First-principles data

Formula	Case	Theory	Remark	Result
amorphous As2Se3	reaction As-Se + HCl → As-Cl + H-Se of one molecule with one As-Se bond, at one 2.42 Å bond picked for a low transition state, with the attacked As bonded to 3 Se, and the leaving Se to 2 As at an angle of 105° to the bond, at the transition state	r2SCAN+rVV10	a learned potential made the glass; the attacked bond doesn't fully break	imag. freq. (rest of host fixed) 134 cm-1; d(As–Se) between the attacked and leaving atoms 2.63 Å; As···Cl separation of the attacked centre and the guest molecule's Cl 3.05 Å; distance d(Cl–H) between the molecule's Cl and the H being transferred 2.10 Å; distance between the leaving Se and the transferred H 1.53 Å
Si0.5Ge0.5(100) with OH and H coadsorbed at the Si and Ge sites, respectively, of every dimer, on alternate sides of the row	Mo atom (in F6Mo; bonded to 6 F, and to Ge of the surface) of reacted MoF6 (split into F5Mo (on Ge) and F (on Si)), 0.82 nm⁻² coverage	PBEsol ΔSCF on r2SCAN+rVV10 geometries	its lab check passed, but had no case like this; one random arrangement of the alloy; its calibration, in a metal, may not carry over; other products may be lower; less sure, as electrons probably drifted into a level that the hole pulls down; functionals disagree widely; less sure for a transition metal in a compound	Mo 3d5/2 core ionization energy (relative to the vacuum level of the surface with no adsorbate, calibrated using one experimental peak) 235.59 eV
reaction RhCp(CO)2* → Rh(CO)2* + (Cp)* on Rh(211) precovered with 7.9 O per nm²	1.78 nm² of surface per periodic cell	RPBE//rev-vdW-DF2	the layer rearranges into a higher form than its reference, and a lower one may exist; the clean surface's value is doubtful	TS energy shift, covered minus clean surface, gas-referenced 3.57 eV
cleavage of the Ge–O bond by HCl in water for the Ge(SiH3)3-OH cluster model of SiGe	3 extra explicit H2O, [preassociated etchant] = 1 M, associative mechanism	LC-ωPBE-D3(BJ)/SMD//B3LYP-D4	this method missed its lab check	ΔGRC relative to isolated reactants (T = 25 °C) 8.2 kJ mol⁻¹; relative Gibbs energy of TS1 (Ge-Cl formation, 25 °C, separated reactants taken as zero) 24.4 kJ mol⁻¹; Gibbs free energy of the intermediate (adduct) relative to the separated reactants at 25 °C -14.2 kJ mol⁻¹; Gibbs free energy change from the separated reactants to the product complex at 25 °C -19.6 kJ mol⁻¹